Computed values

[PET-OMat-S (machine-learned potential)] Au₃Cu₂In (#187): ΔEf = 0.07 eV/atom
[DFT-LDA] Y4HfZrN6 (C2/m), -2.4% biaxial strain in the (001) plane: DOS within ~0.4 eV of EF = 0.189 states/eV per atom